Calculated properties

Within HSE06 hybrid DFT, BiSbTe (space group No. 129) is found to have an electronic DOS in a window of about ±0.2 eV centered on the Fermi energy of 0.327 states/eV per atom. CuSbSr (space group No. 194) was studied in vdW-DF3-opt1, where its electronic DOS in a window of about ±0.2 eV centered on the Fermi energy equals 0.159 states/eV per atom.